First-principles data

compound & system & functional & remark & mean internuclear distance r of the bonds taking part in the stretch [Å] \\
\hline
(101) surface of α-cristobalite SiO$_2$ with 4.9 Q³ silanols/nm² & band of the O-H stretch of weakly hydrogen-bonded OH bonded to Si (the higher in wavenumber of 2 such; one mode per cell) at the reacting site after the step O-H* + MoCl5 → O-MoCl4* + HCl, supercell cross-section 1.6 nm² & DFT-PBEsol & the product may have lower forms & 0.978 \\